First-principles data

gaseous Nb(CF3)Cl4⁻, doublet, anion of: tetrachloro(trifluoromethyl)niobium by ωB97X-D3(BJ) => largest chlorine–niobium–chlorine bond angle 124 °